Computed values

- CsBi2F7 (space group No. 65), +0.75% uniaxial strain along [001]: SOGGA volume 19.5 Å³ per atom
- Al2PNbO8 (space group Cmmm): GGA-PBEsol volume 9.1 Å³ per atom